{"compound": "methylated amorphous SiO2 (a model of SiOCH), with 2.8 Si-CH3 and 1.4 OH per nm²", "system": "reaction O-[C4H12NSi]* + Hf(NMe2)4 → O-Hf(NMe2)3* + [C4H12NSi]NMe2 (Hf(NMe2)4 = tetrakis(dimethylamido)hafnium) at a full inhibitor layer of bis(dimethylamino)dimethylsilane (bound by SiMe2(NMe2)2 + H* → SiC4H12N* + C2H7N; 0.7 per nm²), 1.45 nm² cell, gas at 10 Pa", "method": "transition-state theory on r²SCAN+rVV10", "remark": "not checked against measurements; one patch of a glass that a learned potential made; the slab may have a lower form; with estimated vibrations", "lg(r_net / s⁻¹) per site, competing pathways excluded, T = 150 °C": -21.4, "lg(r_net / s⁻¹) per site, competing pathways excluded, T = 250 °C": -18.4, "lg(r_net / s⁻¹) per site, competing pathways excluded, T = 350 °C": -16.3}
{"compound": "a-InGaZnO₄ model prepared by cooling at 3 K/ps", "system": "In atom (neighbours O at 2.00, 2.05 and 2.27 Å; H at 1.81 Å; nearest metal Zn at 3.25 Å; 1.81 Å from the defect) at an O vacancy holding two H (charge 0; as two H on metals; the missing O was bonded to 2 In and 1 Zn; nearest metals In at 2.0 Å, In at 2.1 Å, Zn at 2.2 Å, Ga at 2.9 Å and Zn at 3.3 Å)", "method": "LAK ΔSCF on r²SCAN geometries", "remark": "not checked against measurements; a learned potential made the glass", "indium 3d core-level binding energy minus its mean value in the film without defects [eV]": 0.48}
{"compound": "fluorinated (1̄11) facet of m-HfO₂ carrying 18.3 F per square nanometre", "system": "reaction Hf(CH3COO)3* + F* → Hf vacancy + HfF(CH3COO)3(g) at a top Hf atom (originally bonded to already come out onto the surface, 6.3 Å from its site, and has 6 F), in a rebuilt form of the surface, 1.31 nm² cell", "method": "rev-vdW-DF2//r²SCAN+rVV10", "remark": "not checked against measurements; includes a rearrangement of the surface; the surface has many rebuilt forms, and lower ones may exist; the surface is metastable, as it has a lower form", "energy required for desorption of the etch product [eV]": 3.43}
{"compound": "hexagonal Ru", "space_group": "P6₃/mmc", "system": "interstitial O atom at a basal edge dislocation with b = 1/3⟨11-20⟩, Burgers vector 1/3⟨11-20⟩, line along ⟨1-100⟩, glide plane (0001), one defect per 9.3 Å of line", "method": "r²SCAN on PBEsol geometries", "remark": "this method missed its lab check in other metals", "dislocation binding energy Eb (Eb > 0 means attraction) [eV]": 2.64}